First-principles data

According to LDA, tetragonal Hf2BaSrO6 (space group P4/mmm) (-1.5% uniaxial strain along [110]) has a mean transverse strain ε_trans of 0.416 %. According to PBE0@PBE, tetragonal HgCl (space group I4/mmm) has a calculated lowest direct band-gap energy E_dir of 4.540 eV. According to PBEsol, tetragonal Zn5S2Se2Te (space group I-4m2) (+3% uniaxial strain along [001]) has a lowest optical phonon frequency at Γ (imaginary shown as negative) of 37.73 cm-1. At the PBEsol level, Mo2Cr2CN3 (space group P-3m1) shows a volume of 9.0 Å³ per atom.